Calculated properties

| crystal | space group | case | functional | frequency below which heat is carried (50%) [cm-1] | frequency below which heat is carried (90%) [cm-1] |
|---|---|---|---|---|---|
| triclinic SiAsS | P-1 | at 300 K | r2SCAN+rVV10 | 52 | 147 |